Task: estimate the GGA-PBEsol result for the Σ19(116) STGB with a [1-10] tilt axis in bcc-Fe (remark: not checked against measurements).
Answer: interfacial work of separation 4.60 J m-2

Task: estimate the r2SCAN meta-GGA result for Ag at the Σ7 (21-30)[0001] symmetric tilt grain boundary in hcp Ru (1.64 solute atoms per nm²) (remark: this method missed its lab check).
Answer: segregation energy at the most stable site, relative to the most stable site in bulk Ru (negative = bound) -1.53 eV

Task: estimate the rev-vdW-DF2 result for adsorbed HBr + adsorbed O → adsorbed OH + adsorbed Br over Mo(110) (remark: not checked against measurements).
Answer: ΔE_rxn (species adsorbed separately) -1.44 eV

Q: What does ωB97M-V//ωB97X-D3(BJ) give for the NH2⁻ + MoO fragmentation channel of gas-phase MoO(NH2)⁻ (remark: not checked against measurements)?
A: The D(0 K) is 4.28 eV.